First-principles data

| Crystal | Symmetry | System | Theory | Remark | Result | observed |
|---|---|---|---|---|---|---|
| WC-type ZrS | - | biaxially strained by +2% in the (10-10) plane | HISS | - | lowest optical phonon at the zone centre (negative if imaginary) 303.9 cm⁻¹ | - |
| SrPb3S4 (strontium lead sulfide) | Pm-3m | - | LDA | - | transverse speed of sound in a polycrystal 2.196 km/s; elastic Debye temperature 248.9 K | - |
| AlNbO4 (aluminum niobium oxide) | Pnc2 | - | r2SCAN | without LO-TO splitting | highest zone-center phonon frequency 883 cm⁻¹ | - |
| Zr3Te5Se | R3 | - | rVV10 | - | density of states within about 0.2 eV of the Fermi level 0.280 states/eV per atom; shear modulus (Hill average) 19.21 GPa; Young's modulus (Hill average) 47.24 GPa; elastic constant C11 73.94 GPa; elastic constant C12 16.13 GPa; elastic constant C13 13.08 GPa | - |
| Li2InAlSe2S2 | C2 | - | r²SCAN+D3(BJ) | - | mean electron effective mass 0.34 electron masses | - |
| Ba2GeO4 | I4/mmm | uniaxial strain ∥ [001]: +1% | r2SCAN | - | volume 14.9 Å³ per atom | - |
| NaZnBN2 | I-4m2 | - | r2SCAN | - | lattice constant a 3.960 Å; lattice constant c 9.005 Å; density 2.992 g/cm³; mean distance to the nearest neighbour 1.675 Å; mean distance from Zn to its 4 nearest neighbours 2.180 Å | - |
| MoN2 (molybdenum nitride) | P63/mmc | - | r2SCAN | - | lattice constant a 2.915 Å; lattice constant c 7.725 Å; density 7.240 g/cm³; mean distance to the nearest neighbour 1.618 Å; shortest distance from N to its first shell of neighbours 1.381 Å; longest distance from N to its first shell of neighbours 1.381 Å | - |
| Hf4RhIn intermetallic | P4/mmm | biaxially strained by -2.4% in the (001) plane | r2SCAN | - | volume 20.2 Å³ per atom | - |
| Ta2GaC (tantalum gallium carbide) | R3m | - | r2SCAN | - | volume 14.1 Å³ per atom | - |
| CuBC4N4 | P-43m | uniaxial strain ∥ [001]: -1.5% | evGW0@PBEsol | - | calculated band gap 5.76 eV | - |
| In3Au6Bi2Sb (indium gold bismuth antimonide) | P1 | - | HSE06 | - | formation energy -0.10 eV per atom | - |
| LaYO2BrI | Imm2 | - | r²SCAN+D3(BJ) | - | volume 23.2 Å³ per atom | - |
| GeSe2 | I41/amd | - | MACE-MPA-0 (machine-learned potential) | without LO-TO splitting | highest zone-center phonon frequency 170 cm⁻¹ | - |
| CdPO2Cl | P21/m | - | PBEsol | - | mean electron effective mass 1.27 electron masses | - |
| ScZn3GaO6 (scandium zinc gallium oxide) | R3m | - | r2SCAN | - | volume 11.5 Å³ per atom | - |
| 3R-MoS2 | R3m | at p = 1 GPa | rev-vdW-DF2 | - | lowest optical phonon at the zone centre (negative if imaginary) 283.6 cm⁻¹ | - |
| 1T-MnSe2 | P-3m1 | - | r²SCAN+rVV10 | - | density of states within about 0.2 eV of the Fermi level 0.276 states/eV per atom; mean Fermi velocity 4.394 10⁵ m/s; spin polarisation near the Fermi level 79.69 %; largest spin moment on one atom 3.435 μB | MnSe2 (cubic, Pa-3): ordered moment = 5 μB (for Mn, 4.2 K) |
| InPS4 | I-4 | - | r2SCAN | - | formation energy -0.51 eV per atom | - |
| InGa2AlAs4 (indium gallium aluminum arsenide) | R3m | - | PBEsol | - | volume 24.0 Å³ per atom | - |
| Zn2Cd3SSe4 | Imm2 | - | PBEsol | - | volume 25.0 Å³ per atom | - |
| Mg3PtZn2 intermetallic | P4/mmm | keeping the Mg3PtAu2 lattice | r2SCAN | - | density of states within about 0.2 eV of the Fermi level 0.266 states/eV per atom; Drude plasma energy (mean over directions) 7.379 eV; Drude plasma energy (in the basal plane) 7.415 eV; Drude plasma energy (along c) 7.306 eV; resistivity times mean free path, ρλ (mean over directions) 10.54 10⁻¹⁶ Ω m²; resistivity times mean free path, ρλ (in the basal plane) 10.38 10⁻¹⁶ Ω m² | - |
| Sc3Ir2In3 intermetallic | P-62m | - | SevenNet-l3i5 (machine-learned potential) | - | shear modulus (Hill average) 25.83 GPa; Young's modulus (Hill average) 71.00 GPa; elastic constant C11 139.8 GPa; elastic constant C12 83.35 GPa; elastic constant C13 77.84 GPa; elastic constant C33 103.6 GPa | - |
| Zr4Si3GeTe2Se2 | Fmm2 | - | SG4 | doubtful: it relaxed to a cell whose proportions differ from the given one's by over 8% | energy of mixing from Zr2Si2TeSe and Zr2Ge2TeSe in the P4mm structure 2.628 meV/atom | - |